compound  space group  system  theory  result
Ta$_{2}$B  I4/mcm  (112) slab  DFT-r2SCAN  specific surface energy 3.40 J m⁻²
ScSbS$_{3}$  Pnma  temperature: 300  Boltzmann equation in r²SCAN+rVV10  orientation-averaged phonon thermal conductivity at 300 K from r²SCAN Boltzmann transport calculations 2.65 W/m·K; worst-direction phonon thermal conductivity k$_{ph}$ at 300 K (Boltzmann transport, r2SCAN) 1.12 W/m·K; max-to-min anisotropy ratio of the phonon thermal conductivity at 300 K from r²SCAN BTE calculations 4.75; mean relative phonon linewidth at 300 K (BTE, r2SCAN) 2.39 %; relative coherence contribution to the lattice thermal conductivity at 300 K (BTE, r2SCAN) 7.87 %
Zr$_{3}$ON  R$\bar{3}$  -  DFT-r2SCAN  r2SCAN pairing gap variation over the Fermi surface, with spin-orbit correction if any 28 %; clean-limit λ$_{L}$ (r2SCAN, SOC-corrected where applicable) 85 nm; r2SCAN superconducting coherence length in the clean limit, including any spin-orbit correction 46 nm; λ$_{ep}$⟨(ħω)²⟩ in r²SCAN, including any correction for spin–orbit coupling 680 meV²; Allen-Dynes logarithmic average frequency ω$_{ln}$ (r2SCAN, any SOC correction included) 25.7 meV
SnTi$_{9}$O$_{20}$  C2/m  -  DFT-r2SCAN  formation enthalpy -3.16 eV atom⁻¹